DFT results

WTe<sub>2</sub> (tungsten telluride), isolated sheet by PBE0@PBE → EA 2.9 eV
zinc-blende SnGe by PBEsol → average volume per atom 29 A^3/atom
FePdNi<sub>2</sub> in R3m, -1% uniaxial strain along [0001] by WC → density of states within about 0.2 eV of the Fermi energy 1.252 states/eV per atom, average band velocity magnitude at E<sub>F</sub> 2.517 10⁵ m/s, spin polarization around the Fermi energy -71.90 %, largest atomic spin magnetic moment 2.836 μB
CdSnO<sub>2</sub> in P4mm, at 0.5 GPa by r2SCAN+D3(BJ) → lattice constant a 3.879 Å, lattice constant c 4.374 Å, mass per unit volume 6.639 g/cm3, average nearest-neighbor distance 2.182 Å, distance from tin to the closest atom in its first coordination shell 2.165 Å, longest Sn–X distance (X = first-shell neighbor) 2.165 Å
Sc<sub>2</sub>GaN<sub>3</sub> in P-3m1 by PBE → average volume per atom 11 A^3/atom
ZrNb3Si4 in Pmm2 by PBEsol → mass per unit volume 6.287 g/cm3, average nearest-neighbor distance 2.603 Å, lattice constant a 3.609 Å, unit-cell parameter b 7.573 Å, lattice constant c 4.661 Å, average distance from the Nb site to the atoms in its nearest-neighbour shell 2.837 Å
Al<sub>3</sub>GaAs<sub>4</sub> in P-43m, +4.5% biaxial strain in the (111) plane by LDA (VWN) (remark: doubtful: it includes the strain energy of another functional's geometry) → strain energy E<sub>s</sub> 80.63 meV per atom
Hf<sub>3</sub>ZrO<sub>8</sub> in Cmmm by PBEsol (remark: doubtful) → effective mass of electrons 0.88 m₀